First-principles data

Q: What does rev-vdW-DF2//r2SCAN+rVV10 give for trimethoxy(phenyl)silane adsorbed on bare Mo(110) (1.12 nm² cell) (remark: this method missed its lab check on desorption; crowded by its periodic images)?
A: The energy change on adsorption of the intact molecule (negative if bound) is -3.99 eV.